Computed values

| formula | case | functional | remark | computed electronic band gap of the thin slab prior to the step, with surface states included [eV] | computed band gap of the thin slab at the transition state, including surface states [eV] |
|---|---|---|---|---|---|
| amorphous SiO2 with 4.1 Si-CH3 per nm² | etch step (*O)2Si(CH3)2 + HF(g) + H2O(g) → (*O)2SiF(CH3) + CH4(g) + H2O(g) (HF replacing CH3, with H2O as the proton's relay), at the Si that starts bonded to O at 1.64, O at 1.65, C at 1.84 and C at 1.85 Å, whose 1.85 Å bond breaks, 1.45 nm² cell | r²SCAN+rVV10 | one patch of a glass that a learned potential made; one site of one small amorphous model | 6.14 | 6.10 |